[mBJ] monoclinic B₆P₅As (Cm, no. 8): computed smallest direct gap = 2.072 eV
[DFT-r2SCAN] Zr (Fm-3m): bulk modulus = 90 GPa [experimental value: Zr (hcp, P63/mmc): bulk modulus 89.8 GPa (polycrystal, 298 K)]
[DFT-HSE06] hexagonal ordered Zr₀.₅Hf₀.₅Ga₂ (P6/mmm, no. 191): computed band gap = 0.00 eV
[DD-r2SCANH] orthorhombic CsPo (Pbam, no. 55): computed band gap = 1.66 eV
[DFT-r2SCAN] LaNi7O12 (Im-3): density of states within about 0.4 eV of the Fermi level = 0.260 states/eV per atom, spin polarisation near the Fermi level = 18.85 %, largest spin moment on one atom = 0.968 μB
[DFT-PBEsol] NbCr3C4 (Pm-3m), -2% biaxial strain in the (001) plane: density of states within about 0.2 eV of the Fermi level = 0.932 states/eV per atom, spin polarisation near the Fermi level = 37.20 %, largest spin moment on one atom = 0.844 μB, magnetocrystalline anisotropy (positive for an easy axis) = 0.001 meV/atom, magnetocrystalline anisotropy per volume (positive for an easy axis) = 0.027 MJ/m³, orbital moment of the most magnetic element = -0.009 μB
[HSE12s] MgSc2Rh (P4/mmm): shear modulus (Hill average) = 32.84 GPa, Young's modulus (Hill average) = 86.02 GPa, elastic constant C11 = 127.5 GPa, elastic constant C12 = 71.53 GPa, elastic constant C13 = 63.22 GPa, elastic constant C33 = 72.03 GPa
[TM] cubic BaSrLaFeO₆ (F-43m, no. 216) (remark: not the ground state): largest spin moment on one atom = 2.443 μB
[r2SCAN+D3(BJ)] monoclinic TaNb₅C₃Te₆ (Cm, no. 8), on the lattice of TaNb5C3Se6 (remark: doubtful: a control may not isolate what it is meant to, or may not be quite as described): bulk modulus = 158 GPa
[HISS] Ru2NiSn (P4/mmm) (remark: without LO-TO splitting): top optical phonon = 285 cm⁻¹
[DFT-r2SCAN] rhombohedral MgPb₃Se₂Te₂ (R3m, no. 160): volume = 29.9 Å³ per atom
[DFT-HSE06] monoclinic AgCdInSe₃ (Cc, no. 9): computed band gap = 0.91 eV